| Compound | Case | Theory | Remark | Result |
|---|---|---|---|---|
| adlayer of cod on Al/Cu-terminated η2-CuAl(001) (axes b < c < a) | 1.23 nm² cell, cod: 1,5-cyclooctadiene | rev-vdW-DF2 | not checked against measurements; the surface itself rearranges | E_ads per adsorbate at 3.2 nm⁻² (average, negative = bound) -1.02 eV |
| adlayer of dmbd on Al/Ru-terminated RuAl(110) | 1.01 nm² cell, dmbd: 2,3-dimethylbutadiene | r2SCAN+rVV10//rev-vdW-DF2 | not checked against measurements; at best metastable in rev-vdW-DF2; a forced packing, past saturation; the slab's lower magnetic state isn't used | E_ads per adsorbate at 4.9 nm⁻² (average, negative = bound) -0.09 eV |
| surface-bound NO on the mixed Si/Ti-terminated (0001) plane of Ti5Si3 | 1.44 nm² cell | rev-vdW-DF2 | not checked against measurements; the surface itself rearranges; at best metastable in rev-vdW-DF2; the program warned about an electronic state; may be far too high, as forms that rebuild the surface were set aside | E_ads per adsorbate at 9.0 nm⁻² (average, negative = bound) -2.63 eV |
| C2H4 adsorbed on Ir(100) | 1.19 nm² cell | r2SCAN+rVV10//rev-vdW-DF2 | a forced packing, past saturation | E_ads per adsorbate at 7.6 nm⁻² (average, negative = bound) -1.08 eV |